Calculated properties

[DFT-PBEsol] Sb2Te3, two-dimensional (2D) nanosheet: CBM depth below vacuum = 4.28 eV
[PET-OMAD-S (machine-learned potential)] ScTi3N4 (space group Pm-3m), +2% biaxial strain in the (001) plane: volume = 10.0 A^3/atom
[PBE+D3] BiSbTe3, two-dimensional (2D) nanosheet, in-plane strain: +3%, biaxial: wavenumber of the lowest-lying optical phonon at the Brillouin zone centre (negative if imaginary) = 42.68 cm-1
[DFT-PBEsol] Y2PCl3 (space group P4/mmm), +3% axial strain in the [110] direction: volume = 26.5 A^3/atom